formula	space group	functional	result
RbBiTe2	R-3m	rSCAN	volume 39 Å³/atom
CaPdGa₂Si	I4mm, tetragonal	r²SCAN	lowest optical phonon at the zone centre (negative if imaginary) 120.7 cm⁻¹